| Formula | Symmetry | Method | Result |
|---|---|---|---|
| hexagonal TiW2 | P63/mmc | r²SCAN | elastic constant C33 346.4 GPa; elastic constant C44 64.70 GPa; Poisson's ratio (Hill average) 0.333; longitudinal speed of sound in a polycrystal 5.030 km/s; transverse speed of sound in a polycrystal 2.519 km/s; elastic Debye temperature 326.0 K |
| Sr2CuO2I | R-3m | GGA-PBEsol | elastic constant C33 81.09 GPa; elastic constant C44 16.31 GPa; Poisson's ratio (Hill average) 0.329; longitudinal speed of sound in a polycrystal 4.006 km/s; transverse speed of sound in a polycrystal 2.024 km/s; elastic Debye temperature 236.4 K |
| Ca2Zn2GeSn | P-6m2 | HSE | elastic constant C33 55.54 GPa; elastic constant C44 33.36 GPa; Poisson's ratio (Hill average) 0.187; longitudinal speed of sound in a polycrystal 4.583 km/s; transverse speed of sound in a polycrystal 2.844 km/s; elastic Debye temperature 324.4 K |
| tetragonal Ti8Fe6IrPt | I4/mmm | r²SCAN | elastic constant C33 300.2 GPa; elastic constant C44 79.73 GPa; Poisson's ratio (Hill average) 0.321; longitudinal speed of sound in a polycrystal 6.120 km/s; transverse speed of sound in a polycrystal 3.142 km/s; elastic Debye temperature 441.9 K |
| TiW3S4Se4 | P3m1 | r2SCAN+D3(BJ) | elastic constant C33 51.90 GPa; elastic constant C44 13.12 GPa; Poisson's ratio (Hill average) 0.234 |
| trigonal ZrPd2O6 | P-31m | HSE | elastic constant C33 255.7 GPa; elastic constant C44 138.2 GPa; Poisson's ratio (Hill average) 0.306; longitudinal speed of sound in a polycrystal 7.399 km/s; transverse speed of sound in a polycrystal 3.910 km/s; elastic Debye temperature 582.3 K |
| tetragonal ZrNiAuSi2 | I-4m2 | GGA-PBEsol | elastic constant C33 280.3 GPa; elastic constant C44 67.92 GPa; Poisson's ratio (Hill average) 0.332; longitudinal speed of sound in a polycrystal 5.388 km/s; transverse speed of sound in a polycrystal 2.701 km/s; elastic Debye temperature 365.4 K |
| hexagonal SrAgPb | P-62m | GGA-PBEsol | elastic constant C33 62.00 GPa; elastic constant C44 26.21 GPa; Poisson's ratio (Hill average) 0.279; longitudinal speed of sound in a polycrystal 2.999 km/s; transverse speed of sound in a polycrystal 1.661 km/s; elastic Debye temperature 183.1 K |